{"compound": "Zn2HfPbO6", "space_group": "R3", "method": "SevenNet-0 (machine-learned potential)", "lowest optical phonon frequency at Γ (imaginary shown as negative) [1/cm]": 65.83}
{"compound": "Co4PtFe", "space_group": "Pmm2", "method": "EAM (force field)", "lowest optical phonon frequency at Γ (imaginary shown as negative) [1/cm]": 58.88}
{"compound": "BaRu2SbP", "space_group": "I4mm", "method": "PBEsol", "lowest optical phonon frequency at Γ (imaginary shown as negative) [1/cm]": 85.49}
{"compound": "TaAg5", "space_group": "C2/m", "method": "PET-OMat-S (machine-learned potential)", "lowest optical phonon frequency at Γ (imaginary shown as negative) [1/cm]": 58.31}
{"compound": "MgPd2Ag", "space_group": "P4/mmm", "method": "optB88-vdW", "lowest optical phonon frequency at Γ (imaginary shown as negative) [1/cm]": 92.33}
{"compound": "SrGa2P2", "space_group": "P6_3/mmc", "method": "PET-OMAD-S+D3(BJ) (machine-learned potential)", "lowest optical phonon frequency at Γ (imaginary shown as negative) [1/cm]": 54.40}
{"compound": "MnCu2Ga", "space_group": "P4/mmm", "method": "PBEsol", "remark": "not the ground state; doubtful: it relaxed to a cell whose proportions differ from the given one's by over 8%", "lowest optical phonon frequency at Γ (imaginary shown as negative) [1/cm]": 155.7}
{"compound": "C7H9N", "space_group": "C2/c", "system": "at 1.5 GPa", "method": "rVV10", "lowest optical phonon frequency at Γ (imaginary shown as negative) [1/cm]": 55.72}
{"compound": "Mg2CdSnO4", "space_group": "Imm2", "method": "SevenNet-0 (machine-learned potential)", "lowest optical phonon frequency at Γ (imaginary shown as negative) [1/cm]": 75.40}
{"compound": "WAl3", "space_group": "I4/mmm", "method": "r2SCAN", "lowest optical phonon frequency at Γ (imaginary shown as negative) [1/cm]": 193.3}
{"compound": "tetragonal perovskite BaTiO3", "system": "+2.4% uniaxial strain along [110], other dimensions held", "experiment": "unstrained BaTiO3 (P4mm): electronic permittivity 5.8 (square of refractive index), refractive index 2.39 (single crystal, wavelength not explicitly stated)", "method": "PBEsol", "lowest optical phonon frequency at Γ (imaginary shown as negative) [1/cm]": -191.7, "ε∞ (isotropic average)": 6.282, "isotropically averaged refractive index n(λ → ∞)": 2.506}
{"compound": "MoNi3Co2", "space_group": "P-6m2", "method": "MACE-MPA-0 (machine-learned potential)", "lowest optical phonon frequency at Γ (imaginary shown as negative) [1/cm]": 67.77}